Compound, Space group, Method, Density [g/cc], Energy relative to competing phases [meV per atom]
Na2NiMnO4, P2/c, r2SCAN+U, 4.61, -35